Formula & Space group & System & Theory & Remark & Total spin magnetic moment of the cell [μ_B] & Maximum atom-resolved spin moment [μ_B] \\
\hline
Mg3Cd3S4Te2 & P3m1 & neutral Cd vacancy (next to 1 S and 3 Te), 48-atom cell & DFT-r2SCAN & doubtful & 0.215 & 0.037 \\